Relaxed structures from a DFT study of the reaction Si2H5* → SiH2* + SiH3* (decomposition of an adsorbed fragment; the group's SiH3 moves to a surface Ge atom that is three or more bonds from its site, and its Si atom bonds to a surface Ge atom that is two bonds from its site) at the two atoms of one dimer (Ge-Si2H5 and Ge-H) on otherwise clean Ge(001)-2×1

They can include metastable forms and reference structures, such as a clean host or a free molecule. Learned potentials proposed many of the starting structures, and made any amorphous part.

A slab (Ge112H38Si2), relaxed in r2SCAN+rVV10 with the first 64 atoms held:
152
Lattice="16.001 0 0 0 16.001 0 0 0 27.5" pbc="T T F"
H 2 0.829 6
H 6 0.829 6
H 10.001 0.829 6
H 14.001 0.829 6
H 2 3.171 6
H 6 3.171 6
H 10.001 3.171 6
H 14.001 3.171 6
H 2 4.829 6
H 6 4.829 6
H 10.001 4.829 6
H 14.001 4.829 6
H 2 7.171 6
H 6 7.171 6
H 10.001 7.171 6
H 14.001 7.171 6
H 2 8.83 6
H 6 8.83 6
H 10.001 8.83 6
H 14.001 8.83 6
H 2 11.172 6
H 6 11.172 6
H 10.001 11.172 6
H 14.001 11.172 6
H 2 12.83 6
H 6 12.83 6
H 10.001 12.83 6
H 14.001 12.83 6
H 2 15.172 6
H 6 15.172 6
H 10.001 15.172 6
H 14.001 15.172 6
Ge 2 2 7
Ge 6 2 7
Ge 10.001 2 7
Ge 14.001 2 7
Ge 2 6 7
Ge 6 6 7
Ge 10.001 6 7
Ge 14.001 6 7
Ge 2 10.001 7
Ge 6 10.001 7
Ge 10.001 10.001 7
Ge 14.001 10.001 7
Ge 2 14.001 7
Ge 6 14.001 7
Ge 10.001 14.001 7
Ge 14.001 14.001 7
Ge 0 2 8.414
Ge 4 2 8.414
Ge 8.001 2 8.414
Ge 12.001 2 8.414
Ge 0 6 8.414
Ge 4 6 8.414
Ge 8.001 6 8.414
Ge 12.001 6 8.414
Ge 0 10.001 8.414
Ge 4 10.001 8.414
Ge 8.001 10.001 8.414
Ge 12.001 10.001 8.414
Ge 0 14.001 8.414
Ge 4 14.001 8.414
Ge 8.001 14.001 8.414
Ge 12.001 14.001 8.414
Ge 4.015 -0.001 9.829
Ge 7.94 -0.001 9.829
Ge 12.006 -0.001 9.83
Ge 15.934 0 9.824
Ge 4.06 4 9.823
Ge 7.986 3.998 9.821
Ge 12.057 4 9.827
Ge 15.98 4.001 9.827
Ge 4.012 7.999 9.824
Ge 7.955 8.001 9.822
Ge 12.028 7.995 9.815
Ge 15.939 8 9.825
Ge 4.058 12.003 9.82
Ge 7.988 12.005 9.818
Ge 12.065 12.006 9.818
Ge 15.985 12.001 9.826
Ge 1.965 -0.001 11.145
Ge 2.029 4 11.143
Ge 10.021 4.002 11.149
Ge 1.969 8.001 11.148
Ge 9.993 7.99 11.134
Ge 2.031 12.001 11.145
Ge 10.031 12.011 11.129
Ge 9.964 15.992 11.167
Ge 13.966 0 11.33
Ge 6.031 3.995 11.325
Ge 14.023 4.006 11.337
Ge 5.98 8.001 11.314
Ge 13.974 7.998 11.333
Ge 6.026 12.013 11.315
Ge 14.028 11.996 11.33
Ge 5.975 15.999 11.338
Ge 1.998 2.001 12.532
Ge 10.005 2.004 12.542
Ge 1.998 5.999 12.536
Ge 10.036 5.996 12.525
Ge 2.005 10.003 12.539
Ge 10.077 10.007 12.467
Ge 1.994 14 12.536
Ge 9.989 13.986 12.557
Ge 6.001 2.001 12.799
Ge 13.998 2.001 12.792
Ge 5.987 6.003 12.777
Ge 13.981 6.001 12.805
Ge 5.984 10.007 12.758
Ge 13.986 9.999 12.792
Ge 6 13.996 12.802
Ge 13.989 14 12.786
Ge 8.14 9.972 13.958
Ge 0.086 1.874 14.128
Ge 8.089 1.855 14.139
Ge 3.91 2.133 14.129
Ge 11.916 2.124 14.14
Ge 3.912 5.873 14.132
Ge 11.879 5.912 14.131
Ge 8.095 6.028 14.085
Ge 0.079 6.133 14.126
Ge 0.079 9.87 14.12
Ge 3.92 10.138 14.14
Ge 11.89 10.108 14.107
Ge 3.908 13.874 14.131
Ge 11.913 13.852 14.14
Ge 0.073 14.135 14.125
Ge 8.087 14.121 14.153
Ge 3.009 0.004 14.915
Ge 0.983 4.006 14.916
Ge 3.016 8.006 14.916
Ge 0.965 12.003 14.906
Ge 11.015 15.987 14.913
Ge 9.046 3.949 14.951
Ge 9.006 12.006 15.022
Ge 8.823 8.038 15.312
Ge 11.327 8.019 15.278
Ge 0.62 0.002 15.741
Ge 3.377 4.002 15.745
Ge 11.428 4.016 15.742
Ge 0.625 8.005 15.736
Ge 3.352 12.011 15.743
Ge 8.629 15.992 15.747
Ge 11.453 11.966 15.762
H 6.045 10.979 16.644
H 11.766 8.031 16.756
H 8.347 11.6 16.912
Si 7.844 8.462 17.446
Si 7.232 10.726 17.501
H 6.576 7.699 17.619
H 8.749 8.146 18.582
H 7.004 11.287 18.858

A slab (Ge112H38Si2), relaxed in r2SCAN+rVV10 with the first 64 atoms held:
152
Lattice="16.001 0 0 0 16.001 0 0 0 27.5" pbc="T T F"
H 2 0.829 6
H 6 0.829 6
H 10.001 0.829 6
H 14.001 0.829 6
H 2 3.171 6
H 6 3.171 6
H 10.001 3.171 6
H 14.001 3.171 6
H 2 4.829 6
H 6 4.829 6
H 10.001 4.829 6
H 14.001 4.829 6
H 2 7.171 6
H 6 7.171 6
H 10.001 7.171 6
H 14.001 7.171 6
H 2 8.83 6
H 6 8.83 6
H 10.001 8.83 6
H 14.001 8.83 6
H 2 11.172 6
H 6 11.172 6
H 10.001 11.172 6
H 14.001 11.172 6
H 2 12.83 6
H 6 12.83 6
H 10.001 12.83 6
H 14.001 12.83 6
H 2 15.172 6
H 6 15.172 6
H 10.001 15.172 6
H 14.001 15.172 6
Ge 2 2 7
Ge 6 2 7
Ge 10.001 2 7
Ge 14.001 2 7
Ge 2 6 7
Ge 6 6 7
Ge 10.001 6 7
Ge 14.001 6 7
Ge 2 10.001 7
Ge 6 10.001 7
Ge 10.001 10.001 7
Ge 14.001 10.001 7
Ge 2 14.001 7
Ge 6 14.001 7
Ge 10.001 14.001 7
Ge 14.001 14.001 7
Ge 0 2 8.414
Ge 4 2 8.414
Ge 8.001 2 8.414
Ge 12.001 2 8.414
Ge 0 6 8.414
Ge 4 6 8.414
Ge 8.001 6 8.414
Ge 12.001 6 8.414
Ge 0 10.001 8.414
Ge 4 10.001 8.414
Ge 8.001 10.001 8.414
Ge 12.001 10.001 8.414
Ge 0 14.001 8.414
Ge 4 14.001 8.414
Ge 8.001 14.001 8.414
Ge 12.001 14.001 8.414
Ge 4.063 0 9.822
Ge 7.989 0 9.826
Ge 12.063 0 9.824
Ge 15.985 0.001 9.827
Ge 4.016 4 9.826
Ge 7.94 3.999 9.824
Ge 12.014 3.997 9.82
Ge 15.94 4 9.822
Ge 4.065 8 9.825
Ge 7.98 8.001 9.822
Ge 12.051 8.001 9.82
Ge 15.988 8.001 9.826
Ge 4.017 12 9.826
Ge 7.94 12.002 9.825
Ge 12.013 12.003 9.82
Ge 15.94 12.001 9.822
Ge 2.032 0.001 11.143
Ge 10.035 0 11.149
Ge 1.969 4.001 11.144
Ge 9.975 3.999 11.142
Ge 2.034 8.002 11.147
Ge 10.022 8 11.141
Ge 1.969 12.001 11.144
Ge 9.975 11.997 11.143
Ge 6.029 0.001 11.328
Ge 14.026 0.001 11.334
Ge 5.973 4.007 11.333
Ge 13.97 3.995 11.323
Ge 6.028 8 11.335
Ge 14.019 8.001 11.319
Ge 5.973 11.994 11.333
Ge 13.969 12.008 11.322
Ge 1.997 2.001 12.534
Ge 9.993 2.001 12.538
Ge 1.999 6 12.537
Ge 9.962 5.994 12.509
Ge 1.998 10.003 12.538
Ge 9.96 10.003 12.514
Ge 1.997 14.002 12.531
Ge 9.994 13.997 12.534
Ge 5.993 2.002 12.786
Ge 13.996 2.003 12.795
Ge 6.014 6 12.803
Ge 14.008 6 12.776
Ge 6.013 10 12.801
Ge 14.008 10.002 12.774
Ge 5.992 14.001 12.786
Ge 13.997 14 12.796
Ge 3.91 1.873 14.129
Ge 11.907 1.859 14.137
Ge 0.084 2.13 14.129
Ge 8.075 2.132 14.129
Ge 0.084 5.868 14.132
Ge 8.119 5.919 14.113
Ge 11.893 6.027 14.068
Ge 3.918 6.132 14.13
Ge 3.918 9.87 14.129
Ge 11.895 9.976 14.071
Ge 0.083 10.13 14.132
Ge 8.114 10.086 14.118
Ge 0.086 13.87 14.128
Ge 8.077 13.879 14.123
Ge 3.908 14.131 14.127
Ge 11.907 14.146 14.135
Ge 0.985 0 14.914
Ge 8.976 0.005 14.92
Ge 3.014 4.005 14.916
Ge 10.943 3.953 14.934
Ge 0.982 7.999 14.915
Ge 3.013 11.998 14.914
Ge 10.948 12.052 14.933
Ge 8.653 8.005 15.321
Ge 11.151 8.002 15.332
Ge 3.374 0.001 15.742
Ge 0.621 3.998 15.746
Ge 8.565 4.023 15.727
Ge 3.372 8.001 15.743
Ge 0.621 12.002 15.745
Ge 8.567 11.988 15.719
Ge 11.368 0.002 15.752
H 11.745 7.998 16.752
H 6.456 7.776 17.61
Si 7.943 7.872 17.592
H 8.485 6.597 18.138
H 10.036 10.057 18.565
H 7.753 10.81 18.816
Si 8.66 9.644 18.943
H 8.675 9.202 20.363

A slab (Ge112H38Si2), relaxed in r2SCAN+rVV10 with the first 64 atoms held:
152
Lattice="16.001 0 0 0 16.001 0 0 0 25" pbc="T T F"
H 2 0.829 6
H 6 0.829 6
H 10.001 0.829 6
H 14.001 0.829 6
H 2 3.171 6
H 6 3.171 6
H 10.001 3.171 6
H 14.001 3.171 6
H 2 4.829 6
H 6 4.829 6
H 10.001 4.829 6
H 14.001 4.829 6
H 2 7.171 6
H 6 7.171 6
H 10.001 7.171 6
H 14.001 7.171 6
H 2 8.83 6
H 6 8.83 6
H 10.001 8.83 6
H 14.001 8.83 6
H 2 11.172 6
H 6 11.172 6
H 10.001 11.172 6
H 14.001 11.172 6
H 2 12.83 6
H 6 12.83 6
H 10.001 12.83 6
H 14.001 12.83 6
H 2 15.172 6
H 6 15.172 6
H 10.001 15.172 6
H 14.001 15.172 6
Ge 2 2 7
Ge 6 2 7
Ge 10.001 2 7
Ge 14.001 2 7
Ge 2 6 7
Ge 6 6 7
Ge 10.001 6 7
Ge 14.001 6 7
Ge 2 10.001 7
Ge 6 10.001 7
Ge 10.001 10.001 7
Ge 14.001 10.001 7
Ge 2 14.001 7
Ge 6 14.001 7
Ge 10.001 14.001 7
Ge 14.001 14.001 7
Ge 0 2 8.414
Ge 4 2 8.414
Ge 8.001 2 8.414
Ge 12.001 2 8.414
Ge 0 6 8.414
Ge 4 6 8.414
Ge 8.001 6 8.414
Ge 12.001 6 8.414
Ge 0 10.001 8.414
Ge 4 10.001 8.414
Ge 8.001 10.001 8.414
Ge 12.001 10.001 8.414
Ge 0 14.001 8.414
Ge 4 14.001 8.414
Ge 8.001 14.001 8.414
Ge 12.001 14.001 8.414
Ge 4.015 -0.001 9.829
Ge 7.94 -0.001 9.829
Ge 12.006 -0.001 9.83
Ge 15.934 0 9.824
Ge 4.06 4 9.823
Ge 7.986 3.998 9.821
Ge 12.057 4 9.827
Ge 15.98 4.001 9.827
Ge 4.012 7.999 9.824
Ge 7.955 8.001 9.822
Ge 12.028 7.995 9.815
Ge 15.94 8 9.825
Ge 4.057 12.004 9.819
Ge 7.988 12.005 9.818
Ge 12.066 12.006 9.818
Ge 15.985 12.001 9.826
Ge 1.965 0.001 11.144
Ge 2.028 4.002 11.144
Ge 10.021 4.002 11.149
Ge 1.97 8.002 11.149
Ge 9.993 7.991 11.134
Ge 2.031 12.002 11.144
Ge 10.032 12.012 11.129
Ge 9.964 15.992 11.167
Ge 13.966 0 11.329
Ge 6.031 3.994 11.326
Ge 14.023 4.006 11.337
Ge 5.98 8 11.315
Ge 13.975 7.997 11.332
Ge 6.026 12.013 11.316
Ge 14.028 11.996 11.33
Ge 5.975 15.998 11.338
Ge 1.998 2.002 12.532
Ge 10.006 2.004 12.542
Ge 1.997 6 12.538
Ge 10.036 5.996 12.524
Ge 2.005 10.005 12.538
Ge 10.077 10.007 12.467
Ge 1.994 14.002 12.536
Ge 9.99 13.987 12.558
Ge 6.001 2.001 12.799
Ge 13.998 2.001 12.791
Ge 5.986 6.002 12.777
Ge 13.981 6 12.805
Ge 5.984 10.007 12.759
Ge 13.986 9.998 12.792
Ge 6 13.995 12.803
Ge 13.988 14 12.786
Ge 8.14 9.973 13.957
Ge 0.085 1.873 14.128
Ge 8.09 1.855 14.139
Ge 3.909 2.131 14.129
Ge 11.916 2.123 14.139
Ge 3.912 5.87 14.134
Ge 11.879 5.911 14.131
Ge 8.094 6.028 14.085
Ge 0.079 6.131 14.128
Ge 0.079 9.869 14.12
Ge 3.919 10.137 14.139
Ge 11.89 10.107 14.107
Ge 3.908 13.872 14.131
Ge 11.915 13.851 14.142
Ge 0.073 14.134 14.124
Ge 8.087 14.122 14.153
Ge 3.007 0.001 14.914
Ge 9.048 3.949 14.949
Ge 0.98 4.004 14.92
Ge 3.018 8.003 14.916
Ge 0.963 12.002 14.906
Ge 11.015 15.986 14.914
Ge 9.008 12.006 15.023
Ge 8.821 8.038 15.311
Ge 11.325 8.019 15.278
Ge 0.617 0 15.739
Ge 3.375 3.999 15.747
Ge 11.43 4.016 15.742
Ge 0.627 8.004 15.736
Ge 3.351 12.009 15.743
Ge 8.63 15.993 15.749
Ge 11.454 11.964 15.763
H 6.053 10.98 16.649
H 11.764 8.03 16.756
H 8.357 11.598 16.914
Si 7.845 8.462 17.446
Si 7.24 10.728 17.505
H 6.575 7.703 17.62
H 8.75 8.14 18.58
H 7.014 11.292 18.861

A slab (Ge112H38Si2), relaxed in r2SCAN+rVV10 with the first 64 atoms held:
152
Lattice="16.001 0 0 0 16.001 0 0 0 25" pbc="T T F"
H 2 0.829 6
H 6 0.829 6
H 10.001 0.829 6
H 14.001 0.829 6
H 2 3.171 6
H 6 3.171 6
H 10.001 3.171 6
H 14.001 3.171 6
H 2 4.829 6
H 6 4.829 6
H 10.001 4.829 6
H 14.001 4.829 6
H 2 7.171 6
H 6 7.171 6
H 10.001 7.171 6
H 14.001 7.171 6
H 2 8.83 6
H 6 8.83 6
H 10.001 8.83 6
H 14.001 8.83 6
H 2 11.172 6
H 6 11.172 6
H 10.001 11.172 6
H 14.001 11.172 6
H 2 12.83 6
H 6 12.83 6
H 10.001 12.83 6
H 14.001 12.83 6
H 2 15.172 6
H 6 15.172 6
H 10.001 15.172 6
H 14.001 15.172 6
Ge 2 2 7
Ge 6 2 7
Ge 10.001 2 7
Ge 14.001 2 7
Ge 2 6 7
Ge 6 6 7
Ge 10.001 6 7
Ge 14.001 6 7
Ge 2 10.001 7
Ge 6 10.001 7
Ge 10.001 10.001 7
Ge 14.001 10.001 7
Ge 2 14.001 7
Ge 6 14.001 7
Ge 10.001 14.001 7
Ge 14.001 14.001 7
Ge 0 2 8.414
Ge 4 2 8.414
Ge 8.001 2 8.414
Ge 12.001 2 8.414
Ge 0 6 8.414
Ge 4 6 8.414
Ge 8.001 6 8.414
Ge 12.001 6 8.414
Ge 0 10.001 8.414
Ge 4 10.001 8.414
Ge 8.001 10.001 8.414
Ge 12.001 10.001 8.414
Ge 0 14.001 8.414
Ge 4 14.001 8.414
Ge 8.001 14.001 8.414
Ge 12.001 14.001 8.414
Ge 4.015 -0.001 9.829
Ge 7.94 -0.001 9.829
Ge 12.005 -0.001 9.83
Ge 15.934 0 9.824
Ge 4.06 4 9.823
Ge 7.987 3.998 9.821
Ge 12.058 4 9.827
Ge 15.98 4.001 9.827
Ge 4.012 7.999 9.824
Ge 7.955 8.001 9.822
Ge 12.028 7.995 9.815
Ge 15.939 8 9.826
Ge 4.057 12.004 9.819
Ge 7.988 12.005 9.818
Ge 12.066 12.005 9.819
Ge 15.985 12.001 9.826
Ge 1.965 -0.001 11.144
Ge 2.028 4 11.143
Ge 10.022 4.002 11.148
Ge 1.969 8.001 11.149
Ge 9.993 7.99 11.133
Ge 2.031 12.001 11.145
Ge 10.032 12.011 11.129
Ge 9.964 15.992 11.168
Ge 13.966 0.001 11.33
Ge 6.031 3.994 11.325
Ge 14.023 4.007 11.338
Ge 5.98 8.001 11.313
Ge 13.974 7.997 11.333
Ge 6.026 12.014 11.315
Ge 14.028 11.996 11.331
Ge 5.975 15.999 11.338
Ge 1.999 2 12.532
Ge 10.005 2.004 12.543
Ge 1.998 5.998 12.536
Ge 10.037 5.996 12.523
Ge 2.006 10.002 12.54
Ge 10.077 10.007 12.467
Ge 1.995 14 12.536
Ge 9.989 13.986 12.558
Ge 6.001 2.001 12.799
Ge 13.998 2.001 12.792
Ge 5.986 6.002 12.775
Ge 13.98 6.001 12.807
Ge 5.983 10.008 12.757
Ge 13.986 9.998 12.794
Ge 6.001 13.996 12.803
Ge 13.99 14 12.785
Ge 8.139 9.974 13.956
Ge 0.086 1.874 14.128
Ge 8.089 1.856 14.14
Ge 3.91 2.134 14.13
Ge 11.916 2.125 14.141
Ge 3.912 5.872 14.131
Ge 11.878 5.914 14.133
Ge 8.094 6.028 14.08
Ge 0.08 6.133 14.128
Ge 0.08 9.87 14.121
Ge 3.921 10.138 14.14
Ge 11.889 10.107 14.108
Ge 3.908 13.875 14.131
Ge 11.915 13.853 14.14
Ge 0.073 14.135 14.123
Ge 8.087 14.123 14.154
Ge 3.009 0.004 14.915
Ge 0.984 4.005 14.917
Ge 3.022 8.005 14.915
Ge 0.965 12.003 14.906
Ge 11.016 15.988 14.913
Ge 9.045 3.951 14.95
Ge 9.008 12.007 15.021
Ge 8.816 8.038 15.309
Ge 11.32 8.021 15.28
Ge 0.619 0.001 15.74
Ge 3.378 4.002 15.747
Ge 11.426 4.017 15.743
Ge 0.632 8.004 15.737
Ge 3.352 12.011 15.743
Ge 8.63 15.994 15.749
Ge 11.454 11.967 15.761
H 6.042 11.018 16.705
H 11.759 8.032 16.758
H 8.367 11.575 16.918
Si 7.793 8.444 17.424
H 6.498 7.714 17.529
Si 7.246 10.724 17.525
H 8.647 8.066 18.58
H 7.07 11.272 18.895

A slab (Ge112H38Si2), relaxed in r2SCAN+rVV10 with the first 64 atoms held:
152
Lattice="16.001 0 0 0 16.001 0 0 0 25" pbc="T T F"
H 2 0.829 6
H 6 0.829 6
H 10.001 0.829 6
H 14.001 0.829 6
H 2 3.171 6
H 6 3.171 6
H 10.001 3.171 6
H 14.001 3.171 6
H 2 4.829 6
H 6 4.829 6
H 10.001 4.829 6
H 14.001 4.829 6
H 2 7.171 6
H 6 7.171 6
H 10.001 7.171 6
H 14.001 7.171 6
H 2 8.83 6
H 6 8.83 6
H 10.001 8.83 6
H 14.001 8.83 6
H 2 11.172 6
H 6 11.172 6
H 10.001 11.172 6
H 14.001 11.172 6
H 2 12.83 6
H 6 12.83 6
H 10.001 12.83 6
H 14.001 12.83 6
H 2 15.172 6
H 6 15.172 6
H 10.001 15.172 6
H 14.001 15.172 6
Ge 2 2 7
Ge 6 2 7
Ge 10.001 2 7
Ge 14.001 2 7
Ge 2 6 7
Ge 6 6 7
Ge 10.001 6 7
Ge 14.001 6 7
Ge 2 10.001 7
Ge 6 10.001 7
Ge 10.001 10.001 7
Ge 14.001 10.001 7
Ge 2 14.001 7
Ge 6 14.001 7
Ge 10.001 14.001 7
Ge 14.001 14.001 7
Ge 0 2 8.414
Ge 4 2 8.414
Ge 8.001 2 8.414
Ge 12.001 2 8.414
Ge 0 6 8.414
Ge 4 6 8.414
Ge 8.001 6 8.414
Ge 12.001 6 8.414
Ge 0 10.001 8.414
Ge 4 10.001 8.414
Ge 8.001 10.001 8.414
Ge 12.001 10.001 8.414
Ge 0 14.001 8.414
Ge 4 14.001 8.414
Ge 8.001 14.001 8.414
Ge 12.001 14.001 8.414
Ge 4.015 0 9.826
Ge 7.94 0 9.825
Ge 12.012 -0.001 9.827
Ge 15.936 0 9.823
Ge 4.058 4 9.823
Ge 7.988 3.997 9.82
Ge 12.062 3.999 9.826
Ge 15.981 4 9.825
Ge 4.012 8 9.823
Ge 7.953 8 9.819
Ge 12.022 8 9.822
Ge 15.935 8.001 9.824
Ge 4.057 12.002 9.822
Ge 7.989 12.005 9.819
Ge 12.063 12.002 9.825
Ge 15.982 12.002 9.824
Ge 1.968 0 11.143
Ge 2.026 4 11.142
Ge 10.026 4.001 11.143
Ge 1.967 8.001 11.142
Ge 9.981 8 11.144
Ge 2.025 12.004 11.141
Ge 10.028 12.001 11.141
Ge 9.967 -0.001 11.155
Ge 5.974 0 11.332
Ge 13.971 -0.001 11.332
Ge 6.031 3.992 11.32
Ge 14.028 4.008 11.338
Ge 5.982 7.999 11.312
Ge 13.974 8 11.338
Ge 6.031 12.009 11.317
Ge 14.029 11.993 11.336
Ge 2 2.001 12.531
Ge 10.007 2.004 12.538
Ge 2.001 5.999 12.529
Ge 10.045 5.995 12.515
Ge 2.001 10.005 12.524
Ge 10.047 10.008 12.51
Ge 2.002 14.002 12.534
Ge 10.008 13.995 12.542
Ge 6.002 2.001 12.795
Ge 14.004 2.001 12.791
Ge 5.992 5.998 12.768
Ge 13.992 6.003 12.809
Ge 5.99 10.002 12.763
Ge 13.994 9.998 12.808
Ge 6.005 13.998 12.792
Ge 14.006 13.998 12.791
Ge 0.09 1.871 14.128
Ge 8.091 1.858 14.135
Ge 3.912 2.128 14.126
Ge 11.92 2.13 14.135
Ge 3.911 5.866 14.108
Ge 11.886 5.908 14.126
Ge 8.104 6.026 14.064
Ge 0.094 6.139 14.133
Ge 0.097 9.862 14.13
Ge 8.102 9.97 14.053
Ge 3.91 10.133 14.102
Ge 11.887 10.093 14.123
Ge 3.917 13.87 14.127
Ge 11.924 13.868 14.139
Ge 0.091 14.127 14.131
Ge 8.09 14.136 14.138
Ge 0.988 4.004 14.907
Ge 9.046 3.951 14.942
Ge 3.056 8.001 14.938
Ge 0.991 11.994 14.912
Ge 9.043 12.04 14.942
Ge 3.016 15.999 14.916
Ge 11.02 15.999 14.917
Ge 8.82 8.003 15.343
Ge 11.324 8.002 15.29
Ge 0.626 -0.001 15.742
Ge 3.379 4.004 15.731
Ge 11.427 4.017 15.74
Ge 3.386 11.991 15.73
Ge 11.426 11.979 15.741
Ge 8.629 15.998 15.748
Ge 0.642 8.001 15.765
H 11.773 8.003 16.765
H 4.804 8.309 16.764
H 5.565 6.035 17.004
Si 7.911 8.072 17.54
Si 5.668 7.399 17.588
H 8.071 9.448 18.084
H 8.669 7.13 18.409
H 5.121 7.375 18.968

A slab (Ge112H38Si2), relaxed in r2SCAN+rVV10 with the first 64 atoms held:
152
Lattice="16.001 0 0 0 16.001 0 0 0 25" pbc="T T F"
H 2 0.829 6
H 6 0.829 6
H 10.001 0.829 6
H 14.001 0.829 6
H 2 3.171 6
H 6 3.171 6
H 10.001 3.171 6
H 14.001 3.171 6
H 2 4.829 6
H 6 4.829 6
H 10.001 4.829 6
H 14.001 4.829 6
H 2 7.171 6
H 6 7.171 6
H 10.001 7.171 6
H 14.001 7.171 6
H 2 8.83 6
H 6 8.83 6
H 10.001 8.83 6
H 14.001 8.83 6
H 2 11.172 6
H 6 11.172 6
H 10.001 11.172 6
H 14.001 11.172 6
H 2 12.83 6
H 6 12.83 6
H 10.001 12.83 6
H 14.001 12.83 6
H 2 15.172 6
H 6 15.172 6
H 10.001 15.172 6
H 14.001 15.172 6
Ge 2 2 7
Ge 6 2 7
Ge 10.001 2 7
Ge 14.001 2 7
Ge 2 6 7
Ge 6 6 7
Ge 10.001 6 7
Ge 14.001 6 7
Ge 2 10.001 7
Ge 6 10.001 7
Ge 10.001 10.001 7
Ge 14.001 10.001 7
Ge 2 14.001 7
Ge 6 14.001 7
Ge 10.001 14.001 7
Ge 14.001 14.001 7
Ge 0 2 8.414
Ge 4 2 8.414
Ge 8.001 2 8.414
Ge 12.001 2 8.414
Ge 0 6 8.414
Ge 4 6 8.414
Ge 8.001 6 8.414
Ge 12.001 6 8.414
Ge 0 10.001 8.414
Ge 4 10.001 8.414
Ge 8.001 10.001 8.414
Ge 12.001 10.001 8.414
Ge 0 14.001 8.414
Ge 4 14.001 8.414
Ge 8.001 14.001 8.414
Ge 12.001 14.001 8.414
Ge 4.015 0 9.828
Ge 7.941 0.001 9.828
Ge 12.007 0.001 9.831
Ge 15.934 0 9.824
Ge 4.058 3.997 9.819
Ge 7.988 3.996 9.818
Ge 12.066 3.995 9.818
Ge 15.984 4.001 9.826
Ge 4.011 8.002 9.822
Ge 7.955 8.001 9.82
Ge 12.029 8.005 9.815
Ge 15.938 8.001 9.825
Ge 4.058 12.001 9.823
Ge 7.986 12.003 9.822
Ge 12.057 12.001 9.827
Ge 15.98 12 9.828
Ge 1.966 0 11.144
Ge 2.031 4.001 11.144
Ge 10.033 3.992 11.128
Ge 1.968 7.999 11.147
Ge 9.993 8.01 11.133
Ge 2.028 12 11.145
Ge 10.022 11.999 11.149
Ge 9.964 0.007 11.166
Ge 5.975 0.002 11.337
Ge 13.968 0.002 11.332
Ge 6.027 3.988 11.314
Ge 14.028 4.005 11.332
Ge 5.98 8.002 11.311
Ge 13.974 8.001 11.335
Ge 6.029 12.006 11.324
Ge 14.022 11.994 11.337
Ge 1.997 2.001 12.533
Ge 2.005 5.999 12.538
Ge 10.077 5.995 12.468
Ge 1.997 10.001 12.536
Ge 10.036 10.003 12.523
Ge 1.999 14.001 12.534
Ge 10.006 13.997 12.545
Ge 9.994 2.015 12.553
Ge 6.003 2.003 12.802
Ge 13.995 2.004 12.792
Ge 5.985 5.996 12.752
Ge 13.987 6 12.798
Ge 5.983 9.999 12.775
Ge 13.978 9.999 12.808
Ge 6.001 13.999 12.797
Ge 14 14 12.79
Ge 8.137 6.026 13.955
Ge 0.084 1.873 14.128
Ge 8.09 1.87 14.149
Ge 3.909 2.131 14.128
Ge 11.914 2.148 14.141
Ge 3.923 5.871 14.134
Ge 11.886 5.894 14.112
Ge 0.083 6.128 14.125
Ge 0.079 9.867 14.127
Ge 8.092 9.97 14.078
Ge 3.909 10.131 14.133
Ge 11.876 10.087 14.134
Ge 3.912 13.873 14.13
Ge 11.92 13.877 14.141
Ge 0.085 14.128 14.128
Ge 8.088 14.14 14.141
Ge 3.01 0.001 14.915
Ge 11.018 0.012 14.914
Ge 0.986 4.002 14.92
Ge 3.015 7.999 14.918
Ge 0.98 11.996 14.915
Ge 8.998 3.99 15.014
Ge 9.043 12.045 14.951
Ge 8.816 7.961 15.306
Ge 11.32 7.982 15.287
Ge 0.62 -0.001 15.74
Ge 8.631 0.003 15.747
Ge 3.383 3.999 15.744
Ge 0.622 7.996 15.74
Ge 3.374 12.003 15.743
Ge 11.428 11.984 15.741
Ge 11.44 4.033 15.762
H 8.038 4.376 16.828
H 11.762 7.972 16.765
H 6.237 7.623 17.151
Si 7.709 7.514 17.363
Si 8.199 5.318 18.024
H 9.606 5.167 18.463
H 8.101 8.419 18.477
H 7.278 4.773 19.053
